Calculated properties

Q: What does DFT (PBEsol) give for Ti substituting for In (site 4 of 4) in In2AlSb3 (Cm) (8.33% Ti)?
A: The cell length a is 14.94 Å, the lattice parameter b is 4.504 Å, the c-axis lattice parameter is 12.82 Å, the doped-site bond distance d$_{avg}$, averaged over the 4 nearest neighbours is 2.712 Å and the relative change in mean atomic volume is -0.691 %.

Q: What does DFT (PBEsol) give for Pb8SSe3Te4 (C2/m)?
A: The cell length a is 15.29 Å, the lattice parameter b is 8.833 Å and the c-axis lattice parameter is 7.651 Å.